DFT results

Task: estimate the r2SCAN result for TlSr8Al11O24Se2 (111) (No. 81) (remark: may be polar).
Answer: specific surface energy 1.19 J/m^2

Q: What does r2SCAN+rVV10 give for the (100) surface of Mg4Te3S (Pmn21)?
A: The specific surface energy is 0.49 J/m^2.

Q: What does r2SCAN+U+rVV10 give for CaCu2O4 (105) (No. 141) (remark: perhaps lowered by a distortion)?
A: The specific surface energy is 0.95 J/m^2.

Task: estimate the r2SCAN result for La2MgSi2 (211) (No. 127).
Answer: specific surface energy 1.07 J/m^2

Task: estimate the r2SCAN result for AgMg2InSe4 (120) (No. 31).
Answer: specific surface energy 0.41 J/m^2

Q: What does r2SCAN give for the (001) surface of HfW2N (P4/nmm)?
A: The specific surface energy is 1.50 J/m^2.

Q: What does r2SCAN give for ScMoSi (001) (No. 62)?
A: The specific surface energy is 2.28 J/m^2.

Q: What does r2SCAN+rVV10 give for the (130) surface of RbNd2CuS4 (Cmcm) (remark: may be polar)?
A: The specific surface energy is 0.80 J/m^2.

Task: estimate the r2SCAN+U+rVV10 result for Ti3VO8 (101) (No. 21).
Answer: specific surface energy 0.94 J/m^2

Q: What does r2SCAN give for Y8NbPd7Bi8 (110) (No. 216)?
A: The specific surface energy is 1.06 J/m^2.

Q: What does r2SCAN+rVV10 give for the (110) surface of YHg (Pm-3m)?
A: The specific surface energy is 1.20 J/m^2.

Q: What does r2SCAN give for Cr2Rh3 (105) (No. 139)?
A: The specific surface energy is 2.10 J/m^2.

Task: estimate the r2SCAN result for In2Ti5N3 (01-12) (No. 166).
Answer: specific surface energy 1.54 J/m^2

Q: What does r2SCAN give for Ti3NiC (001) (No. 63) (NM calculation)?
A: The specific surface energy is 2.42 J/m^2.

Task: estimate the r2SCAN result for MnFe2Ge3 (001) (No. 65).
Answer: specific surface energy 1.29 J/m^2

Q: What does r2SCAN give for the (10-12) surface of SrPbLa8Si6O26 (P3)?
A: The specific surface energy is 1.04 J/m^2.

Q: What does r2SCAN+rVV10 give for the (221) surface of L12 ScPt3 (Pm-3m)?
A: The specific surface energy is 2.53 J/m^2.

Q: What does r2SCAN give for OsZn15Sn16As24N8 (111) (No. 1)?
A: The specific surface energy is 0.67 J/m^2.

Q: What does r2SCAN+rVV10 give for Ga3Re(NO2)4(NO3)16 (100) (No. 1)?
A: The specific surface energy is 0.17 J/m^2.

Task: estimate the r2SCAN result for NiPd3S4 (111) (No. 84) (NM calculation).
Answer: specific surface energy 1.01 J/m^2

Task: estimate the r2SCAN+rVV10 result for Cs2WSe4 (001) (No. 62).
Answer: specific surface energy 0.19 J/m^2

Q: What does r2SCAN give for the (001) surface of La16ReO16Se3S8 (Cm) (remark: may be polar)?
A: The specific surface energy is 0.65 J/m^2.

Task: estimate the PBEsol result for Ti2N (023) (No. 63).
Answer: specific surface energy 2.07 J/m^2

Task: estimate the r2SCAN result for Bi31MnO32Se16 (101) (No. 99).
Answer: specific surface energy 0.54 J/m^2